Si2H5Cl⁻(g) → SiH2ClSiH2⁻(g) + H(g) (parent molecule: chlorodisilane) was studied in ωB97M-V//ωB97X-D3(BJ) (remark: not checked against measurements), where its dissociation energy at 0 K equals 1.67 eV.
the gas-phase dissociation TaCl3(OMe)⁺ → TaCl2(OMe)⁺ + Cl was studied in ωB97M-V//ωB97X-D3(BJ) (remark: not checked against measurements), where its dissociation energy at 0 K equals 4.70 eV.
Within ωB97M-V//ωB97X-D3(BJ), PbF3⁺ formation from gaseous PbF4⁺ by neutral loss of F (remark: not checked against measurements) is found to have a dissociation energy at 0 K of 0.40 eV.
Within ωB97M-V//ωB97X-D3(BJ), the gas-phase dissociation MgCl(NEt2)⁺ → Mg(NEt2)⁺ (rearranged) + Cl (remark: not checked against measurements) is found to have a dissociation energy at 0 K of 4.08 eV.
the reaction GeF3Cl⁺(g) → GeF2Cl(g) + F⁺(g) was studied in ωB97M-V//ωB97X-D3(BJ) (remark: not checked against measurements), where its dissociation energy at 0 K equals 9.94 eV.
Within ωB97M-V//ωB97X-D3(BJ), the gas-phase dissociation In(vinyl)⁻ → In⁻ + C2H3 (remark: not checked against measurements; an atom's spin-orbit lowering may be too small) is found to have a dissociation energy at 0 K of 2.55 eV.
Within ωB97M-V//ωB97X-D3(BJ), the gas-phase dissociation SiCl(OMe)3⁺ → Si(OMe)3 + Cl⁺ (remark: not checked against measurements) is found to have a dissociation energy at 0 K of 8.29 eV.
Within ωB97M-V//ωB97X-D3(BJ), the gas-phase dissociation Si(nBu)F3⁻ → SiF3⁻ + nBu (remark: not checked against measurements; the ion is at best metastable; a dipole-bound anion wouldn't show in this basis) is found to have a dissociation energy at 0 K of 0.81 eV.
Within ωB97M-V//ωB97X-D3(BJ), the gas-phase dissociation Zr(vinyl)(OMe)3⁻ → Zr(vinyl)(OMe)2 + OCH3⁻ (remark: not checked against measurements; the ion is at best metastable) is found to have a dissociation energy at 0 K of 3.12 eV.
Within ωB97M-V//ωB97X-D3(BJ), SrH2⁻(g) → SrH⁻(g) + H(g) (remark: not checked against measurements) is found to have a dissociation energy at 0 K of 2.21 eV.
Within ωB97M-V//ωB97X-D3(BJ), the gas-phase dissociation Si(OH)3(OMe)⁺ → Si(OH)2(OMe) + OH⁺ (remark: not checked against measurements) is found to have a dissociation energy at 0 K of 8.98 eV.
Within ωB97M-V//ωB97X-D3(BJ), the dissociation of rearranged MoHCl⁺ into MoH and Cl⁺ in the gas phase (remark: not checked against measurements) is found to have a dissociation energy at 0 K of 8.89 eV.
the gas-phase dissociation TiCp(OH)3⁺ → Ti(OH)3 + Cp⁺ was studied in ωB97M-V//ωB97X-D3(BJ) (remark: not checked against measurements), where its dissociation energy at 0 K equals 2.81 eV.
loss of O⁻ from gaseous HOCO⁻ to give C(OH) (parent molecule: hydroxyformyl radical) was studied in ωB97M-V//ωB97X-D3(BJ) (remark: not checked against measurements), where its dissociation energy at 0 K equals 6.61 eV.
the reaction GeBrI⁺(g) → GeBr(g) + I⁺(g) was studied in ωB97M-V//ωB97X-D3(BJ) (remark: not checked against measurements), where its dissociation energy at 0 K equals 3.67 eV.
the loss of H⁻ from the loosely bound CHClBrI⁻ complex to give CClBrI in the gas phase was studied in ωB97M-V//ωB97X-D3(BJ) (remark: not checked against measurements), where its dissociation energy at 0 K equals 4.67 eV.